Calculated properties

Cu$_{2}$Rh$_{5}$ [Immm, orthorhombic], lattice parameters set to Co$_{5}$Cu$_{2}$ values by HSE06 → calculated band gap 0.0 eV
MnFe6 [C2/m], +3% uniaxial strain along [010], other dimensions held by PBEsol (remark: not the ground state; doubtful) → calculated band gap 0.0 eV
ordered Mg$_{0.8}$Zn$_{0.2}$Se$_{0.2}$Te$_{0.8}$ [R3m, rhombohedral] by r2SCANh → calculated band gap 2.6 eV
TiSn3S8 [P3m1], -2% uniaxial strain along [1-100] by PBE0-1/3 → calculated band gap 2.6 eV
C$_{3}$NbTa$_{3}$W$_{2}$ [P3m1, trigonal], P3m1 atomic arrangement with 0% mixed pairs by HSEsol → calculated band gap 0.0 eV
ZrTiSe4 [P2/m], -3% uniaxial strain along [010] by r2SCAN+D3(BJ) → calculated band gap 0.0 eV
Pb$_{2}$S$_{4}$SnZn [Pm, monoclinic], at 4 gigapascals by PBEsol → calculated band gap 0.5 eV
CGaMo$_{2}$ MAX phase [P6$_{3}$/mmc, hexagonal] by HSE06 → calculated band gap 0.0 eV [observed: band gap = 0 eV (MAX phase, a metal, no gap)]
ordered Hf$_{0.125}$Zr$_{0.125}$Ti$_{0.75}$N [Fmmm, orthorhombic] by r2SCAN → calculated band gap 0.0 eV
F$_{6}$NNaRb$_{2}$ [Fm$\bar{3}$m, cubic] by CAM-B3LYP → calculated band gap 7.2 eV
CrMnV$_{4}$ [P4/mmm, tetragonal], +2.4% (100) biaxial strain by MN12-SX → calculated band gap 0.0 eV
HfInSn [Cmcm] by PBEsol → calculated band gap 0.0 eV
La$_{4}$NiO$_{8}$ [Cmmm, orthorhombic] by r2SCAN → calculated band gap 1.0 eV
As$_{4}$BeGe$_{2}$Hg [P1, triclinic] by PBEsol → calculated band gap 0.0 eV
antiperovskite InNTi$_{3}$, +2% biaxial strain in (001), no Poisson relaxation by LDA → calculated band gap 0.0 eV
CuSr$_{5}$ [P4/mmm, tetragonal] by HSE06 → calculated band gap 0.0 eV
NaVN2 [Fd-3m] by HSE06 → calculated band gap 1.3 eV
Y4Au4SiGe3 [Cm], +1.2% biaxial strain in the (010) plane by PBEsol → calculated band gap 0.0 eV
NbPSe [P4/nmm], on the lattice of UPSe by PBEsol → calculated band gap 0.0 eV
PbZnSeTe [P3m1] by r2SCAN → calculated band gap 0.9 eV
GaHg$_{2}$NaS$_{4}$ [I$\bar{4}$2m, tetragonal], lattice parameters set to AgHg$_{2}$GaS$_{4}$ values by HSE06 → calculated band gap 1.9 eV
InF [Fm-3m] by HSE06 → calculated band gap 1.6 eV
β-tin monosulfide by GW (G0W0@r2SCAN) → calculated band gap 0.8 eV [observed: SnS (orthorhombic, Pnma): band gap = 1.09 eV (300 K, direct)]
orthorhombic CsPbBr3 [Pnma], -0.8% uniaxial strain along [010] by MGGAC → calculated band gap 3.7 eV
CuLa$_{2}$Ni [Amm2, orthorhombic], sheared by +6.75% between the [100] and [001] axes by HSE06 → calculated band gap 0.0 eV
HfSTe [F$\bar{4}$3m, cubic] by mBEEF (remark: doubtful: so small a gap may close between the k-points) → calculated band gap 0.1 eV
Pb4H6Cl10Si4 [P-1], at 4.5 GPa by r2SCAN+D3(BJ) → calculated band gap 1.8 eV
Ag2SiS3 [P21/c], +1% uniaxial strain along [010] by HSE06 → calculated band gap 2.6 eV
LuHfIn [P4/nmm] by WC → calculated band gap 0.0 eV
Al$_{4}$HfNi$_{2}$Pt [R3m, rhombohedral] by HSE06 → calculated band gap 0.0 eV
Ag$_{2}$InS$_{2}$Se [Cc, monoclinic] by vdW-DF-cx → calculated band gap 0.0 eV
MgTiRh4Zn2 [P4/mmm], P4/mmm order with 33% unlike pairs by r2SCAN+SOC → calculated band gap 0.0 eV